First-principles data

[DFT-PBEsol] trigonal Zr3Fe2Cu2P4 (zirconium iron copper phosphide) (P-3m1): electronic density of states near the Fermi level (within about 0.4 eV) = 0.489 states/eV per atom
[DFT (LDA)] cubic intermetallic TiAl7 (Fm-3m): electronic density of states near the Fermi level (within about 0.4 eV) = 0.615 states/eV per atom